First-principles data

formula, symmetry, theory, result
MnCuO2F2, "Cmmm, No. 65", HSE06, sizes of the largest moments within atomic spheres (Mn) 3.20 μB; sizes of the largest moments within atomic spheres (Cu) 0.32 μB
RhPbRb2Cl8, "P-1, No. 2", HSE06, sizes of the largest moments within atomic spheres (Cl) 0.18 μB; sizes of the largest moments within atomic spheres (Pb) 0.15 μB
CrAcSbO6, "Cc, No. 9", HSE06, sizes of the largest moments within atomic spheres (Cr) 1.69 μB
CrP3O9, "P21/c, No. 14", HSE06, sizes of the largest moments within atomic spheres (Cr) 2.45 μB
Cu2O3, "R-3c, No. 167", HSE06, sizes of the largest moments within atomic spheres (Cu) 1.05 μB
TaRu2Te6, C2/m, HSE06, sizes of the largest moments within atomic spheres (Ru) 0.15 μB; sizes of the largest moments within atomic spheres (Ta) 0.12 μB
MgBaF6, "C2/m, No. 12", HSE06, sizes of the largest moments within atomic spheres (F) 0.48 μB
Ba3Cr2TaO9, Ama2, HSE06, sizes of the largest moments within atomic spheres (Cr) 2.11 μB; sizes of the largest moments within atomic spheres (O) 0.16 μB